At the DFT (r2SCAN) level, Sc2MgRh5B2 [P4/mbm] shows a net moment of 0.0 μB per atom. According to r2SCAN0, SrAu2O4 [I4_1/a] has a net moment of 0.0 μB per atom. According to r2SCAN+U, Sc4GeTe4 [C2/m] has a net moment of 0.0 μB per atom. According to r2SCAN+rVV10, MgPdAl [Imma] has a net moment of 0.0 μB per atom. At the DFT (r2SCAN) level, Y2Se [R-3m] shows a net moment of 0.0 μB per atom. At the DFT (r2SCAN) level, Mo3Ru [Pm-3n] shows a net moment of 0.0 μB per atom. According to r2SCAN+U+rVV10, Y3WO7 [Cmcm] (remark: the magnetic order is undecided) has a net moment of 0.1 μB per atom. At the DFT (r2SCAN) level, Au2TeS [Cm] shows a net moment of 0.0 μB per atom. At the DFT (r2SCAN) level, Rb4TeO5 [I4] shows a net moment of 0.0 μB per atom. At the DFT (r2SCAN) level, Mg2HgF6 [P-31m] shows a net moment of 0.0 μB per atom. At the DFT (r2SCAN) level, CaMnSb2 [P4/nmm] shows a net moment of 0.0 μB per atom. At the DFT-PBEsol level, Ni3Al7 [Im-3m] shows a net moment of 0.0 μB per atom. At the r2SCAN+rVV10 level, pašavaite (Pd3Pb2Te2) shows a net moment of 0.0 μB per atom. According to DFT (r2SCAN), Y3Co2B2N3 [I4/mmm] has a net moment of 0.0 μB per atom. According to r2SCAN+rVV10, RbSbF6 (rubidium hexafluoroantimonate) [R-3] has a net moment of 0.0 μB per atom. According to DFT (r2SCAN), Y2SbSe [R-3m] has a net moment of 0.0 μB per atom. According to DFT (r2SCAN), BeIn2O4 [Pnma] has a net moment of 0.0 μB per atom. According to hybrid DFT (HSE06), Al2Ge2O7 [C2/c] has a net moment of 0.0 μB per atom. At the DFT (r2SCAN) level, pyrite-type Ir3Te8 [R-3] shows a net moment of 0.0 μB per atom. At the hybrid DFT (HSE06) level, AgCuZnSnSe4 [I-4] shows a net moment of 0.0 μB per atom. At the r2SCAN+rVV10 level, realgar (tetraarsenic tetrasulfide) [P2_1/c] shows a net moment of 0.0 μB per atom. At the DFT (r2SCAN) level, Th5Sc3 [P4/mmm] shows a net moment of 0.0 μB per atom. At the DFT (r2SCAN) level, Ta2Co6C [Fm-3m] shows a net moment of 0.0 μB per atom. At the DFT (r2SCAN) level, Ag2SnSeS2 [Cmc2_1] shows a net moment of 0.0 μB per atom. According to DFT (r2SCAN), Mg2Au [P4/mmm] has a net moment of 0.0 μB per atom. According to DFT (r2SCAN), Sr3OsO7 [P4/mbm] has a net moment of 0.0 μB per atom. At the DFT (r2SCAN) level, Sr4OF6 [P4_2/nmc] shows a net moment of 0.0 μB per atom. At the DFT (r2SCAN) level, Dy2Pd2In [P4/mbm] (remark: 4f moments left out) shows a net moment of 0.0 μB per atom. According to r2SCAN+rVV10, Hf3C2As [P6_3/mmc] has a net moment of 0.0 μB per atom. At the hybrid DFT (HSE06) level, CsCuCdS2 [I-4m2] shows a net moment of 0.0 μB per atom. At the DFT (r2SCAN) level, NaTlO [P6_3mc] shows a net moment of 0.0 μB per atom. According to r2SCAN+U, Ba8Fe8O21 [P1] has a net moment of 0.0 μB per atom.